Simulation summary

crystal	case	functional	remark	result
β-Si3N4(0001) with 6.0 NH2 and 6.0 NH per nm²	N atom (in H4NSi; bonded to 2 H and Si; accepting an H bond from N) of the adsorbed product of the step N-SiH2I* + NH3 → N-SiH2(NH2)* + HI (earlier: SiH2I2 binds at N-H and loses I as HI), coverage 0.67 per nm²	PBEsol ΔSCF on r2SCAN+rVV10 geometries	not checked against measurements; the product may have lower forms	N 1s BE shift from N with 3 bonded H neighbors in NH3 vapor -2.28 eV
α-cristobalite SiO2(101) with 4.9 single silanols per nm²	N atom (in C6H6N; bonded to H and C, and to Si of the surface) of the adsorbed product of the step OH* + aniline → NHPh* + H2O, coverage 0.61 per nm²	PBEsol ΔSCF on r2SCAN+rVV10 geometries	not checked against measurements; the product may have lower forms	N 1s binding energy shift relative to N bonded to 2 H and C in gas-phase aniline -0.92 eV
Cl-terminated Si(100)-(2×1) (one Cl per dimer atom)	N atom (in C4H12N2Sn; bonded to 2 C and Sn; N-C 1.45 Å, N-Sn 2.02 Å) of reacted Sn(NMe2)4 (split into C4H12Cl2N2Sn (with Cl2 from the slab, with no bond to the surface) and 2 × C2H6N (on Si)), adsorbed at a surface density of 0.85 × 10¹⁴ per cm²	PBEsol ΔSCF on r2SCAN+rVV10 geometries	not checked against measurements; other products may be lower	N 1s CLS w.r.t. N coordinated to 2 C and 1 Sn in a free Sn(NMe2)4 molecule -0.06 eV
hydroxylated monoclinic HfO2(-111) surface (2.3 terminal OH/nm², 2.3 bridging OH/nm²)	N atom (in C8H25N4Sn; bonded to 2 C and Sn) of reacted Sn(NMe2)4 (turned into C8H25N4Sn (with H from the slab, on Hf and O)), adsorbed at a surface density of 0.76 × 10¹⁴ per cm²	PBEsol ΔSCF on r2SCAN+rVV10 geometries	not checked against measurements; other products may be lower	N 1s CLS w.r.t. N coordinated to 2 C and 1 Sn in a free Sn(NMe2)4 molecule -0.31 eV
bare a-InGaZnO4 surface	N atom (bonded to H and 2 C, and to Zn of the surface; donating an H bond to O) of intact adsorbed HNMe2, adsorbed at a surface density of 0.86 × 10¹⁴ per cm²	PBEsol ΔSCF on r2SCAN+rVV10 geometries	not checked against measurements; one small patch, and a learned potential made the glass	core-level N 1s binding-energy shift (relative to N bonded to H and 2 C in gaseous HNMe2) 1.17 eV
amorphous Al2O3 with 7.2 OH per nm²	N atom (in C12H31N4W; bonded to H, 2 C and W; donating an H bond to O) of reacted W(NtBu)2(NMe2)2 (turned into C12H31N4W (with H from the slab, on O)), coverage 0.45 per nm²	PBEsol ΔSCF on r2SCAN+rVV10 geometries	not checked against measurements; one small patch, and a learned potential made the glass; the surface is metastable, as it has a lower form; other products may be lower	core-level N 1s binding-energy shift (relative to N bonded to 2 C and W in gaseous W(NtBu)2(NMe2)2) 1.70 eV
Ru(0001) with one fcc-bound H atom per top-layer Ru atom	N atom (bonded to C and N, and to Ru of the surface) of intact adsorbed 1,2,4-triazole, adsorbed at a surface density of 0.99 × 10¹⁴ per cm²	RPBE ΔSCF on r2SCAN+rVV10 geometries	not checked against measurements	core-level N 1s binding-energy shift (relative to N bonded to C and N in gaseous triazole, after adding the adsorbate-free surface's work function) -1.02 eV
pristine TiN (100) facet	N atom (bonded to 2 C and Zr, and to Ti of the surface; N-C 1.46 Å, N-Zr 2.20 Å, N-surface Ti 2.27 Å) of intact adsorbed ZrCp(NMe2)3, adsorbed at a surface density of 0.86 × 10¹⁴ per cm²	PBEsol ΔSCF on r2SCAN+rVV10 geometries	not checked against measurements	N 1s binding energy shift relative to N bonded to 2 C and Zr in gas-phase CpZr(NMe2)3, with the work function of the adsorbate-free surface added -0.86 eV
pristine GaN (10-10) facet	N atom (in C6H18HfN3; bonded to 2 C and Hf, and to Ga of the surface; one of 2 alike) of the adsorbed product of the step Hf(NMe2)4 → Hf(NMe2)3* + NMe2*, adsorbed at a surface density of 1.01 × 10¹⁴ per cm²	PBEsol ΔSCF on r2SCAN+rVV10 geometries	not checked against measurements; the product may have lower forms	core-level shift (CLS) of N 1s referenced to the N atom with 2 C and one Hf as nearest neighbors in an isolated Hf(NMe2)4 molecule 1.00 eV
Mo(110) surface with a 1/2 ML (2×1) oxygen overlayer in threefold sites	N atom (in C2H6N; bonded to 2 C, and to 2 Mo of the surface) of the adsorbed product of the step SiMe3(NMe2) → SiMe3* + NMe2*, adsorbed at a surface density of 0.89 × 10¹⁴ per cm²	r2SCAN ΔSCF on r2SCAN+rVV10 geometries	not checked against measurements; the product may have lower forms	N 1s core-level shift vs. N bound to 2 C and Si in gas-phase DMATMS after adding the work function of the adsorbate-free surface -0.44 eV; N 1s XPS binding energy shift due to initial-state effects, relative to N attached to 2 C and Si in N-(trimethylsilyl)dimethylamine (TMSDMA) vapor, with the surface's pre-adsorption work function added 2.55 eV; N 1s XPS shift, final-state part (ref. N bonded to 2 C and 1 Si in SiMe3(NMe2) gas, Φ of adsorbate-free surface added) -2.99 eV
AlN(10-10) with one NH2 adsorbed at each top-layer Al site and one H at each top-layer N site	N atom (in CH5AlN; bonded to 2 H and Al; accepting 2 H bonds from N, donating an H bond to N) of the adsorbed product of the step N-AlMe2* + NH3 → N-AlMe(NH2)* + CH4 (earlier: AlMe3 monomer binds at N-H and loses Me as CH4), adsorbed at a surface density of 1.08 × 10¹⁴ per cm²	HSE06 ΔSCF on r2SCAN+rVV10 geometries	not checked against measurements; the product may have lower forms	N 1s BE shift from N with 3 bonded H neighbors in NH3 vapor -3.80 eV